DFT results

YAu8 (I4/mmm) | r2SCAN | density 16.55 g/cm³ | cohesive energy 3.79 eV/atom | states at Fermi level 0.32 per eV per atom
hexagonal MnNiP (P-62m) | LDA | density 7.54 g/cm³ | states at Fermi level 0.89 per eV per atom
trigonal Ta3NbB4S2 (P3m1), non-spin-polarized | r2SCAN+rVV10 | density 9.33 g/cm³ | cohesive energy 7.23 eV/atom | states at Fermi level 0.11 per eV per atom
La5Tl3Br (P63/mcm) | PBE | density 7.90 g/cm³ | energy above competing phases -26 meV/atom | cohesive energy 3.81 eV/atom | states at Fermi level 1.14 per eV per atom
cubic TlRuO3 (Pm-3m) | r2SCAN | density 9.63 g/cm³ | energy above competing phases 164 meV/atom | cohesive energy 4.27 eV/atom | states at Fermi level 0.18 per eV per atom
tetragonal SrV2F12 (P-4m2) | r2SCAN+rVV10 | density 3.16 g/cm³ | energy above competing phases 55 meV/atom | cohesive energy 4.71 eV/atom
YbAuSi (P63/mmc) | r2SCAN | density 10.55 g/cm³ | cohesive energy 4.16 eV/atom | states at Fermi level 1.366 per eV per atom
tetragonal Cs3CrO4Cl (I4/mcm) | r2SCAN | density 3.83 g/cm³ | energy above competing phases 71 meV/atom | cohesive energy 4.14 eV/atom